r2SCAN meta-GGA predicts that La2MgNi2 (space group P4/mbm) (r2SCAN-optimized geometry) has a (ρ₀λ)_a, constant mean free path of 19.7 ×10⁻¹⁶ Ω m², a ρλ along the c axis at constant λ of 14.0 ×10⁻¹⁶ Ω m² and a constant-mean-free-path ρλ (harmonic mean over the three principal axes) of 17.4 ×10⁻¹⁶ Ω m².

LAK predicts that Li3Pb (space group Fm-3m) (r2SCAN-optimized geometry) has a resistivity–mean free path product, constant-λ approximation of 12.8 ×10⁻¹⁶ Ω m².

LAK predicts that HfP2 (space group Pnma) (DFT-r2SCAN optimised structure, b_0 < a_0 < c_0) has a (ρ₀λ)_a, constant mean free path of 44.4 ×10⁻¹⁶ Ω m², a resistivity–mean free path product for transport along b, constant-λ approximation of 60.3 ×10⁻¹⁶ Ω m², a ρλ along the c axis at constant λ of 108 ×10⁻¹⁶ Ω m² and a constant-mean-free-path ρλ (harmonic mean over the three principal axes) of 62.1 ×10⁻¹⁶ Ω m².

GGA-PBEsol predicts that NaSn2As2 (space group R-3m) (r2SCAN-optimized geometry) (remark: without dispersion, so weakly bound layers or chains may lie too far apart) has a (ρ₀λ)_a, constant mean free path of 27.6 ×10⁻¹⁶ Ω m², a ρλ along the c axis at constant λ of 51.2 ×10⁻¹⁶ Ω m² and a constant-mean-free-path ρλ (harmonic mean over the three principal axes) of 32.6 ×10⁻¹⁶ Ω m².

LAK predicts that Zr3As2 (space group Pnma) (r2SCAN structure, axes b < c < a) has a (ρ₀λ)_a, constant mean free path of 31.8 ×10⁻¹⁶ Ω m², a resistivity–mean free path product for transport along b, constant-λ approximation of 38.6 ×10⁻¹⁶ Ω m², a ρλ along the c axis at constant λ of 26.5 ×10⁻¹⁶ Ω m² and a constant-mean-free-path ρλ (harmonic mean over the three principal axes) of 31.6 ×10⁻¹⁶ Ω m².

LAK gives La2BiN (space group P4/nmm) (r2SCAN-optimized geometry) (remark: without dispersion, so weakly bound layers or chains may lie too far apart; its Fermi surface is small, so slight doping could change this greatly; it has a gap, or nearly one, in some functional, so may be no metal) a (ρ₀λ)_a, constant mean free path of 514 ×10⁻¹⁶ Ω m², a ρλ along the c axis at constant λ of 562 ×10⁻¹⁶ Ω m² and a constant-mean-free-path ρλ (harmonic mean over the three principal axes) of 529 ×10⁻¹⁶ Ω m².

LAK gives Nb3S4 (space group P63/m) (r2SCAN structure) a (ρ₀λ)_a, constant mean free path of 121 ×10⁻¹⁶ Ω m², a ρλ along the c axis at constant λ of 18.6 ×10⁻¹⁶ Ω m² and a constant-mean-free-path ρλ (harmonic mean over the three principal axes) of 42.7 ×10⁻¹⁶ Ω m².

r²SCAN+SOC gives NiAs-type ScTe (r2SCAN-optimized geometry) (remark: without dispersion, so weakly bound layers or chains may lie too far apart) a (ρ₀λ)_a, constant mean free path of 27.9 ×10⁻¹⁶ Ω m², a ρλ along the c axis at constant λ of 12.7 ×10⁻¹⁶ Ω m² and a constant-mean-free-path ρλ (harmonic mean over the three principal axes) of 19.9 ×10⁻¹⁶ Ω m².

r²SCAN (VASP) gives B2 NiAl (remark: not checked against measurements) a resistivity–mean free path product, constant-λ approximation of 7.28 ×10⁻¹⁶ Ω m².

GGA-PBEsol predicts that La6Pd13Zn4 (space group Im-3m) (r2SCAN structure) has a resistivity–mean free path product, constant-λ approximation of 28.4 ×10⁻¹⁶ Ω m².

r2SCAN meta-GGA gives Ba2Bi (space group I4/mmm) (r2SCAN structure) (remark: without dispersion, so weakly bound layers or chains may lie too far apart) a (ρ₀λ)_a, constant mean free path of 39.7 ×10⁻¹⁶ Ω m², a ρλ along the c axis at constant λ of 629 ×10⁻¹⁶ Ω m² and a constant-mean-free-path ρλ (harmonic mean over the three principal axes) of 57.8 ×10⁻¹⁶ Ω m².

HSE06 hybrid DFT predicts that PtTl2 (space group I4/mcm) (r2SCAN-optimized geometry) has a (ρ₀λ)_a, constant mean free path of 13.8 ×10⁻¹⁶ Ω m², a ρλ along the c axis at constant λ of 20.8 ×10⁻¹⁶ Ω m² and a constant-mean-free-path ρλ (harmonic mean over the three principal axes) of 15.5 ×10⁻¹⁶ Ω m².

LAK gives Zr5Ir3 (space group P6_3/mcm) (r2SCAN-optimized geometry) a (ρ₀λ)_a, constant mean free path of 27.4 ×10⁻¹⁶ Ω m², a ρλ along the c axis at constant λ of 11.7 ×10⁻¹⁶ Ω m² and a constant-mean-free-path ρλ (harmonic mean over the three principal axes) of 19.0 ×10⁻¹⁶ Ω m².

LAK gives YRh4B4 (space group P4_2/nmc) (r2SCAN-optimized geometry) a (ρ₀λ)_a, constant mean free path of 12.8 ×10⁻¹⁶ Ω m², a ρλ along the c axis at constant λ of 15.8 ×10⁻¹⁶ Ω m² and a constant-mean-free-path ρλ (harmonic mean over the three principal axes) of 13.6 ×10⁻¹⁶ Ω m².

r2SCAN meta-GGA predicts that Au3Cd (space group Pm-3m) (remark: not checked against measurements) has a resistivity–mean free path product, constant-λ approximation of 8.81 ×10⁻¹⁶ Ω m².

r²SCAN+SOC predicts that LaRuGe (space group P4/nmm) (r2SCAN structure) has a (ρ₀λ)_a, constant mean free path of 18.5 ×10⁻¹⁶ Ω m², a ρλ along the c axis at constant λ of 13.6 ×10⁻¹⁶ Ω m² and a constant-mean-free-path ρλ (harmonic mean over the three principal axes) of 16.5 ×10⁻¹⁶ Ω m².